| crystal | symmetry | functional | formation energy [eV/atom] |
|---|---|---|---|
| rhombohedral Ba2SbI | R-3m | r2SCAN+rVV10 | -1.67 |
| rhombohedral SrCaTi2O6 | R3 | r²SCAN | -3.44 |
| orthorhombic CdBe3Se4 | Pmn21 | r2SCAN+rVV10 | -0.85 |
| tetragonal Ni3IrZn4 | P4/mmm | r²SCAN | -0.24 |
| tetragonal BaAg4Al4 | I422 | r²SCAN | -0.21 |
| rhombohedral Ta5Nb3O12 | R-3 | HSE | -2.50 |
| trigonal LiCu2Bi8Sb | P3m1 | r2SCAN+rVV10 | -0.01 |
| rhombohedral Zr3B4Se | R-3m | r²SCAN | -1.07 |
| Dy4Mg2HfZrO12 | P-1 | r2SCAN+rVV10 | -3.73 |
| TiRuTe | F-43m | r2SCAN+rVV10 | -0.69 |
| tetragonal Ag2CdTiTe4 | I-42m | r²SCAN | -0.41 |
| HfWO5 | P-1 | r2SCANh | -2.91 |
| tetragonal Sn2GeSi | I-42d | HSE06+D3 | 0.09 |
| hexagonal Tc3N | P-6m2 | r²SCAN | -0.07 |
| rhombohedral La3Cu3BiSb3 | R3c | HSE | -0.96 |
| phenakite-type BeP2N4 | - | r²SCAN | -0.85 |
| rhombohedral Zn3InNS3 | R3m | r2SCAN+rVV10 | -0.73 |
| orthorhombic CrHfSbO6 | Pnc2 | r2SCAN+U | -2.58 |
| rhombohedral BiSb3 | R-3m | r²SCAN | 0.01 |
| orthorhombic CaNbO2F | Pbcm | r²SCAN | -3.32 |
| hexagonal Si2O3 | P-62c | r²SCAN | -2.58 |
| orthorhombic Mg3GeSe4 | Cmmm | r²SCAN | -1.10 |
| rhombohedral Sn3As2 | R-3m | vdW-DF3-opt2 | -0.09 |
| tetragonal NaCd11 | I41/amd | r²SCAN | -0.05 |